DFT results

BaLaB₁₂ (space group Fm3̄m) | r2SCAN meta-GGA | imaginary dielectric function ε_2 (interband only) at 0.5 eV 23 | imaginary dielectric function ε_2 (interband only) at 0.75 eV 4.0 | imaginary dielectric function ε_2 (interband only) at 1 eV 1.4 | imaginary dielectric function ε_2 (interband only) at 1.25 eV 0.69 | imaginary dielectric function ε_2 (interband only) at 1.5 eV 0.44 | imaginary dielectric function ε_2 (interband only) at 2 eV 1.2
Nb₂Co₂Au (space group P4/mbm) | r2SCAN meta-GGA | imaginary dielectric function ε_2 (interband only) at 0.5 eV 66 | imaginary dielectric function ε_2 (interband only) at 0.75 eV 38 | imaginary dielectric function ε_2 (interband only) at 1 eV 35 | imaginary dielectric function ε_2 (interband only) at 1.25 eV 33 | imaginary dielectric function ε_2 (interband only) at 1.5 eV 26 | imaginary dielectric function ε_2 (interband only) at 2 eV 26
Cu₈Ga₂Si (space group C2/m) | r2SCAN meta-GGA | imaginary dielectric function ε_2 (interband only) at 0.5 eV 74 | imaginary dielectric function ε_2 (interband only) at 0.75 eV 32 | imaginary dielectric function ε_2 (interband only) at 1 eV 19 | imaginary dielectric function ε_2 (interband only) at 1.25 eV 15 | imaginary dielectric function ε_2 (interband only) at 1.5 eV 12 | imaginary dielectric function ε_2 (interband only) at 2 eV 11
Y₂Mg₃Ni₂ (space group C2/m) | r2SCAN meta-GGA | imaginary dielectric function ε_2 (interband only) at 3 eV 8.9 | imaginary dielectric function ε_2 (interband only) at 5 eV 4.2
KH₂C₁₀O₈S₄ (space group P1̄) | r2SCAN meta-GGA | imaginary dielectric function ε_2 (interband only) at 3 eV 1.3 | imaginary dielectric function ε_2 (interband only) at 5 eV 3.2
Zr₂Rh₂Ga₃ (space group C2/m) | r2SCAN meta-GGA | imaginary dielectric function ε_2 (interband only) at 3 eV 14 | imaginary dielectric function ε_2 (interband only) at 5 eV 11
MgRh4Zn2In (space group P4/mmm) | r2SCAN meta-GGA | imaginary dielectric function ε_2 (interband only) at 3 eV 10 | imaginary dielectric function ε_2 (interband only) at 5 eV 4.6
Sr₂Au₄Ga₃Al (space group P4̄m2) | r2SCAN meta-GGA | imaginary dielectric function ε_2 (interband only) at 3 eV 6.2 | imaginary dielectric function ε_2 (interband only) at 5 eV 5.9
Dy3Cu4Ge4 (space group Immm) | r2SCAN meta-GGA | imaginary dielectric function ε_2 (interband only) at 0.5 eV 36 | imaginary dielectric function ε_2 (interband only) at 0.75 eV 21 | imaginary dielectric function ε_2 (interband only) at 1 eV 14 | imaginary dielectric function ε_2 (interband only) at 1.25 eV 14 | imaginary dielectric function ε_2 (interband only) at 1.5 eV 16 | imaginary dielectric function ε_2 (interband only) at 2 eV 18
Ca₃Cu₃Zn (space group C2/m) | r2SCAN meta-GGA | imaginary dielectric function ε_2 (interband only) at 0.5 eV 106 | imaginary dielectric function ε_2 (interband only) at 0.75 eV 52 | imaginary dielectric function ε_2 (interband only) at 1 eV 30 | imaginary dielectric function ε_2 (interband only) at 1.25 eV 20 | imaginary dielectric function ε_2 (interband only) at 1.5 eV 16 | imaginary dielectric function ε_2 (interband only) at 2 eV 10
Sc2H4S (space group R-3m) | r2SCAN meta-GGA | imaginary dielectric function ε_2 (interband only) at 0.5 eV 6.4 | imaginary dielectric function ε_2 (interband only) at 0.75 eV 4.2 | imaginary dielectric function ε_2 (interband only) at 1 eV 5.4 | imaginary dielectric function ε_2 (interband only) at 1.25 eV 4.7 | imaginary dielectric function ε_2 (interband only) at 1.5 eV 4.1 | imaginary dielectric function ε_2 (interband only) at 2 eV 3.4
CaScSe₂ (space group R3̄m) | r2SCAN meta-GGA | imaginary dielectric function ε_2 (interband only) at 3 eV 0.68 | imaginary dielectric function ε_2 (interband only) at 5 eV 6.8
YMgAl (space group Imma) | r2SCAN meta-GGA | imaginary dielectric function ε_2 (interband only) at 3 eV 13 | imaginary dielectric function ε_2 (interband only) at 5 eV 5.8
Cu4Al (space group P21/m) | r2SCAN meta-GGA | imaginary dielectric function ε_2 (interband only) at 3 eV 6.2 | imaginary dielectric function ε_2 (interband only) at 5 eV 6.7
BaAuIn₂Al (space group I4mm) | r2SCAN meta-GGA | imaginary dielectric function ε_2 (interband only) at 0.5 eV 31 | imaginary dielectric function ε_2 (interband only) at 0.75 eV 25 | imaginary dielectric function ε_2 (interband only) at 1 eV 22 | imaginary dielectric function ε_2 (interband only) at 1.25 eV 26 | imaginary dielectric function ε_2 (interband only) at 1.5 eV 32 | imaginary dielectric function ε_2 (interband only) at 2 eV 15
La2Pt3InSn4 (space group P-4m2) | r2SCAN meta-GGA | imaginary dielectric function ε_2 (interband only) at 3 eV 13 | imaginary dielectric function ε_2 (interband only) at 5 eV 7.9
Mn₂FeF₈ (space group I4̄2m) | r2SCAN+U | imaginary dielectric function ε_2 (interband only) at 0.5 eV 1.6 | imaginary dielectric function ε_2 (interband only) at 0.75 eV 1.1 | imaginary dielectric function ε_2 (interband only) at 1 eV 1.1 | imaginary dielectric function ε_2 (interband only) at 1.25 eV 1.3 | imaginary dielectric function ε_2 (interband only) at 1.5 eV 2.3 | imaginary dielectric function ε_2 (interband only) at 2 eV 0.53
Nb₄WGe₃ (space group I4/mcm) | r2SCAN meta-GGA | imaginary dielectric function ε_2 (interband only) at 0.5 eV 49 | imaginary dielectric function ε_2 (interband only) at 0.75 eV 43 | imaginary dielectric function ε_2 (interband only) at 1 eV 39 | imaginary dielectric function ε_2 (interband only) at 1.25 eV 31 | imaginary dielectric function ε_2 (interband only) at 1.5 eV 30 | imaginary dielectric function ε_2 (interband only) at 2 eV 26
TiNb₆Pt (space group Amm2) | r2SCAN meta-GGA | imaginary dielectric function ε_2 (interband only) at 0.5 eV 124 | imaginary dielectric function ε_2 (interband only) at 0.75 eV 86 | imaginary dielectric function ε_2 (interband only) at 1 eV 76 | imaginary dielectric function ε_2 (interband only) at 1.25 eV 51 | imaginary dielectric function ε_2 (interband only) at 1.5 eV 38 | imaginary dielectric function ε_2 (interband only) at 2 eV 25
Ta₂Be₁₇ (space group R3̄m) | r2SCAN meta-GGA | imaginary dielectric function ε_2 (interband only) at 3 eV 13 | imaginary dielectric function ε_2 (interband only) at 5 eV 12
Sc₅SiO₅ (space group C2/m) | r2SCAN meta-GGA | imaginary dielectric function ε_2 (interband only) at 0.5 eV 3.9 | imaginary dielectric function ε_2 (interband only) at 0.75 eV 2.3 | imaginary dielectric function ε_2 (interband only) at 1 eV 1.5 | imaginary dielectric function ε_2 (interband only) at 1.25 eV 2.1 | imaginary dielectric function ε_2 (interband only) at 1.5 eV 2.9 | imaginary dielectric function ε_2 (interband only) at 2 eV 3.7
Y₂Cu₄GaGe₃ (space group P4̄m2) | r2SCAN meta-GGA | imaginary dielectric function ε_2 (interband only) at 3 eV 13 | imaginary dielectric function ε_2 (interband only) at 5 eV 8.7
SrNiCu3 (space group Cmcm) | r2SCAN meta-GGA | imaginary dielectric function ε_2 (interband only) at 3 eV 9.4 | imaginary dielectric function ε_2 (interband only) at 5 eV 4.7
Fe₂Co₃ (space group C2/m) | r2SCAN meta-GGA | imaginary dielectric function ε_2 (interband only) at 0.5 eV 37 | imaginary dielectric function ε_2 (interband only) at 0.75 eV 22 | imaginary dielectric function ε_2 (interband only) at 1 eV 14 | imaginary dielectric function ε_2 (interband only) at 1.25 eV 15 | imaginary dielectric function ε_2 (interband only) at 1.5 eV 17 | imaginary dielectric function ε_2 (interband only) at 2 eV 17